Computed values

According to r2SCAN+rVV10, the reaction BuSH → SBu* + H* (by S-H scission, opening one of the surface's Si-O bonds; BuSH = butanethiol) on amorphous SiO2 with 4.1 Si-CH3 per nm² (1.45 nm² cell) (remark: one patch of a glass that a learned potential made; the slab may have a lower form) has a Bader charge of the reacting Si atom at the transition state of 3.25 e, a Bader charge of the reacting O atom at the transition state of -1.57 e, a Bader charge of the reacting S atom at the transition state of -0.54 e and a Bader charge of the reacting H atom at the transition state of 0.46 e.
At the r2SCAN+rVV10 level, the reaction Ru(dmbd)(CO)3 → RuC9H10O3(NH2)* (in which the surface's Si-N bond parts, with what it took from the surface in brackets; Ru(dmbd)(CO)3 = tricarbonyl(2,3-dimethylbutadiene)ruthenium) at a full inhibitor layer of acetic acid (bound by AcOH + NH2* → C2H3O2* + NH3; 4.3 per nm²), less one molecule per cell, on amorphous Si3N4, surface groups: 4.3 NH2/nm² + 4.3 NH/nm² (surface cell area 1.16 nm²) (remark: an unconfirmed saddle; one patch of a glass that a learned potential made; the slab has a lower form) shows a Bader charge of the reacting Si atom at the transition state of 3.18 e, a Bader charge of the reacting N atom at the transition state of -1.64 e, a Bader charge of the reacting C atom at the transition state of 1.01 e and a Bader charge of the reacting O atom at the transition state of -1.31 e.